Simulation summary

At the r²SCAN level, Be₂GeON₂ (P3m1, no. 156) shows a theoretical band gap Eg of 2.9 eV. At the HSE06 level, Sr4Lu3F17 (R-3) shows a theoretical band gap Eg of 8.7 eV. At the GW (G₀W₀@r2SCAN) level, K5Ag4TbCu4F32 (P4) (start: r²SCAN) (remark: 4f levels left out) shows a theoretical band gap Eg of 5.4 eV. According to r2SCAN+rVV10, MgSi2Se5 (C2/m) has a theoretical band gap Eg of 1.3 eV.